Simulation summary

Compound & Theory & Result \\
\hline
bimolecular gas-phase abstraction step O + Zn(C2H5)2 → Zn(CH3CH)(C2H5) + OH & ωB97X-D3(BJ) & entropy of activation along the spin-triplet route from free reactants at 298 K (1 bar standard state) -107.6 J/(mol K); zero-point vibrational energy (ZPVE) contribution to the enthalpy of activation from the isolated reactants on the triplet surface -16.3 kJ mol⁻¹ \\
gas-phase reaction Mo((CH3)3CN)2(N(CH3)2)2 + CH3OH ⟶ Mo((CH3)3CNH)((CH3)3CN)(N(CH3)2)2(CH3O), an addition & ωB97X-D3(BJ) & entropy of the singlet transition state relative to the separated reactants at 298 K and 1 bar -201.3 J/(mol K); ZPE(TS) − ΣZPE(isolated reactants) for the singlet path -2.4 kJ mol⁻¹ \\
bimolecular oxidative-addition reaction between RhCl(CO)(g) and HBr(g) producing RhHBrCl(CO)(g) & ωB97X-D3(BJ) & entropy of activation along the spin-triplet route from free reactants at 298 K (1 bar standard state) -111.6 J/(mol K); zero-point vibrational energy (ZPVE) contribution to the enthalpy of activation from the isolated reactants on the triplet surface -0.7 kJ mol⁻¹ \\
gas-phase protolysis Ta((CH3)3CN)(N(CH3)2)3 + (CH3)2NNH2 → Ta(CH3N(CH3)NH)((CH3)3CN)(N(CH3)2)2 + HN(CH3)2 & ωB97X-D3(BJ) & entropy of the singlet transition state relative to the separated reactants at 298 K and 1 bar -216.4 J/(mol K); ZPE(TS) − ΣZPE(isolated reactants) for the singlet path -2.1 kJ mol⁻¹ \\